With TM, we obtain for LaInPo2 (Amm2) (remark: doubtful: the gap is so narrow that the bands may be crossed or inverted) a calculated band gap of 0.10 eV.
With HSE06, we obtain for the (0 0 1) surface plane of barium silver arsenide (BaAg4As2) (P42/mnm) (film 4.3 angstroms in thickness) a calculated band gap of 1.48 eV.
With HSE06+D3(BJ), we obtain for Nb2SiSSe (P3m1) a calculated band gap of 0.00 eV.
With PBEsol, we obtain for the (10-10) surface plane of yttrium tin carbide (Y2SnC) (P63/mmc) (film 9.3 angstroms in thickness) a calculated band gap of 0.00 eV.
Calculations on a sheet of GeSbTe3 (P21/m) (1 layer) with HSE06 yield a calculated band gap of 0.00 eV.
With AM05, we obtain for OsTeSe (P2/m) a calculated band gap of 0.00 eV.
With HSE06, we obtain for the (1 0 0) surface plane of yttrium scandium nitride (YSc4N5) (I4/m) (film 3.6 angstroms in thickness) a calculated band gap of 1.90 eV.
Calculations on a Pb4SnSTe4(0 1 0) slab (Cm) (film 6.9 angstroms in thickness) with HSE03 yield a calculated band gap of 0.48 eV.